{"formula": "C₆H₆ adlayer on the Ru(10-11) surface", "case": "slab area 0.93 × 10⁻¹⁴ cm² per cell", "xc": "optB88-vdW//rev-vdW-DF2", "remark": "not checked against measurements", "average adsorption energy per adsorbate at a coverage of 1.1 nm⁻² (negative if bound) [eV]": -2.39, "average adsorption energy per adsorbate at a coverage of 2.2 nm⁻² (negative if bound) [eV]": -2.11, "average adsorption energy per adsorbate at a coverage of 3.2 nm⁻² (negative if bound) [eV]": -1.65}